Computed values

[GGA-PBEsol] monoclinic strontium molybdenum oxide SrMoO4 [#14], Ta_Mo center, 1 in 4: total magnetic moment per cell = 1 Bohr magnetons, maximum local spin moment = 0.338 Bohr magnetons
[DFT-LDA] monoclinic B2 Li3 O6 Sc1 [#14], F_O center (site 3 of 3), 1 in 24: total magnetic moment per cell = 0.967 Bohr magnetons, maximum local spin moment = 0.348 Bohr magnetons
[PBEsol+D3(BJ)] hilgardite-1A (Ca2H2B5O10Cl) [#1], V_H^{0} center (site 1 of 2), 40-atom cell: total magnetic moment per cell = 1 Bohr magnetons, maximum local spin moment = 0.510 Bohr magnetons
[MS1] Mg3CdSn2O6 [Pm], neutral O vacancy (site 4 of 6), 24-atom cell: total magnetic moment per cell = 0.000 Bohr magnetons, maximum local spin moment = 0.000 Bohr magnetons
[DFT-LDA] rhombohedral scandium iridium oxide Sc3IrO6 [#148], Ca_Sc center, 1 in 12: total magnetic moment per cell = 1 Bohr magnetons, maximum local spin moment = 0.309 Bohr magnetons
[GGA-PBEsol] tetragonal MnCoPt6 intermetallic [#123], Ga_Co center, 1 in 4 (remark: not the ground state; doubtful): total magnetic moment per cell = 26.08 Bohr magnetons
[MS1] orthorhombic Al1 Li1 O6 Si2 [#21], Ge_Al center, 1 in 4: total magnetic moment per cell = 1 Bohr magnetons, maximum local spin moment = 0.315 Bohr magnetons
[PBEsol+SOC] tetragonal Ge1 O8 Zr3 [#121], Mo_Zr center (8-fold site), 1 in 6: total magnetic moment per cell = 1.995 Bohr magnetons, maximum local spin moment = 1.602 Bohr magnetons, highest atom-resolved orbital moment mL in absolute value = 0.090 Bohr magnetons
[DFT-LDA] zinc-blende GaN, Se_Ga center, 1 in 16: total magnetic moment per cell = 1 Bohr magnetons, maximum local spin moment = 0.444 Bohr magnetons
[HSE] TiS [P63/mmc], Co substituting for Ti, 1 in 18 (remark: doubtful: the cells may be in different spin or electronic states, so their differences needn't come from the stated change): total magnetic moment per cell = 4.906 Bohr magnetons
[mBJ] tetragonal Ag1 B1 Ge1 O4 [#82], Be_B center, 1 in 4: total magnetic moment per cell = 1 Bohr magnetons, maximum local spin moment = 0.175 Bohr magnetons
[vdW-DF-cx] monoclinic Ge1 N2 O1 Si1 [#7], Cl_O center (next to 1 Ge and 1 Si), 1 in 8: total magnetic moment per cell = 1 Bohr magnetons, maximum local spin moment = 0.418 Bohr magnetons
[PBEsol+SOC] Rb2PdO2 [Cmc21], Ba substituting for Rb (4-fold site), 1 in 12: total magnetic moment per cell = 0.996 Bohr magnetons, maximum local spin moment = 0.270 Bohr magnetons, highest atom-resolved orbital moment mL in absolute value = 0.021 Bohr magnetons
[PBEsol+D3(BJ)] tetragonal CsMg4Bi3 intermetallic [#123], V_Bi^{0} center (4-fold site), 32-atom cell: total magnetic moment per cell = 0.999 Bohr magnetons, maximum local spin moment = 0.047 Bohr magnetons
[GGA-PBEsol] ilmenite-type ZnTiO3 [R-3], Mo substituting for Ti, 1 in 8: total magnetic moment per cell = 2 Bohr magnetons, maximum local spin moment = 0.948 Bohr magnetons
[GGA-PBEsol] triclinic C4 Hg1 Mn1 N4 S4 [#1], C_N^{0} center, 28-atom cell (remark: doubtful: it relaxed to a cell whose proportions differ from the given one's by over 8%): total magnetic moment per cell = 9 Bohr magnetons, maximum local spin moment = 3.860 Bohr magnetons
[GGA-PBEsol] fergusonite GdNbO4, Ru_Nb center, 1 in 4 (remark: doubtful: a missing or small moment may come from starting with too little spin, or none): total magnetic moment per cell = 29 Bohr magnetons
[vdW-DF-C09] orthorhombic strontium tin oxide Sr2SnO4 [#64], Cu_Sn center, 1 in 4: total magnetic moment per cell = 1 Bohr magnetons, maximum local spin moment = 0.383 Bohr magnetons
[HSE12] rhombohedral lanthanum copper oxide LaCuO3 [#167], Co_Cu center, 1 in 8: total magnetic moment per cell = 2 Bohr magnetons, maximum local spin moment = 3.089 Bohr magnetons
[HSE] MgCo [Fd-3m], neutral N interstitial, 24-atom cell (remark: doubtful): total magnetic moment per cell = 22.09 Bohr magnetons
[GGA-PBEsol] triclinic barium tungsten nitride BaWN3 [#1], C_N center (site 6 of 6), 8.33% C (remark: doubtful: the moment doesn't fit the electron count, so bands are partly filled on this k-mesh): total magnetic moment per cell = 0.667 Bohr magnetons, maximum local spin moment = 0.073 Bohr magnetons
[r²SCAN] CdHgZn2S4 [Pm], Cu substituting for Cd, 1 in 4: total magnetic moment per cell = 0.991 Bohr magnetons, maximum local spin moment = 0.364 Bohr magnetons
[GAM] cubic CdO2, N_O center, 1 in 16: total magnetic moment per cell = 1 Bohr magnetons, maximum local spin moment = 0.410 Bohr magnetons
[GGA-PBEsol] LaBrI2 [P21/m], neutral Li interstitial, 32-atom cell (remark: doubtful: the moment doesn't fit the electron count, so bands are partly filled on this k-mesh): total magnetic moment per cell = 0.554 Bohr magnetons, maximum local spin moment = 0.071 Bohr magnetons
[LAK] Li2TiO3 [C2/c], neutral Li vacancy (site 2 of 2), 36-atom cell: total magnetic moment per cell = 0.926 Bohr magnetons, maximum local spin moment = 0.077 Bohr magnetons
[vdW-DF-cx] TeO3 [R-3c], Y substituting for Te, 1 in 8: total magnetic moment per cell = 3 Bohr magnetons, maximum local spin moment = 0.234 Bohr magnetons
[r²SCAN+rVV10] orthorhombic CuGeO3, Bi_Ge center, 25% Bi (remark: not the ground state): total magnetic moment per cell = 3.05 Bohr magnetons, maximum local spin moment = 0.641 Bohr magnetons
[HSE] cubic manganese mercury selenide MnHg3Se4 [#215], Au_Mn center, 1 in 4: total magnetic moment per cell = 14 Bohr magnetons, maximum local spin moment = 4.453 Bohr magnetons
[GGA-PBEsol] rhombohedral Al3 As1 In5 P7 [#160], Sn_P center (site 6 of 7), 1 in 28 (remark: doubtful: the moment doesn't fit the electron count, so bands are partly filled on this k-mesh): total magnetic moment per cell = 0.556 Bohr magnetons, maximum local spin moment = 0.103 Bohr magnetons
[r²SCAN] La3NbO7 [Cmcm], Ca substituting for La (4-fold site), 8.33% Ca: total magnetic moment per cell = 1 Bohr magnetons, maximum local spin moment = 0.118 Bohr magnetons
[vdW-DF-cx] hexagonal zinc telluride ZnTe [#181], Zr_Zn center, 1 in 12 (remark: doubtful: the moment doesn't fit the electron count, so bands are partly filled on this k-mesh): total magnetic moment per cell = 1.555 Bohr magnetons, maximum local spin moment = 0.767 Bohr magnetons
[r²SCAN] Rb2TeBr4I2 [I4/m], Se substituting for Br, 1 in 20: total magnetic moment per cell = 1 Bohr magnetons, maximum local spin moment = 0.562 Bohr magnetons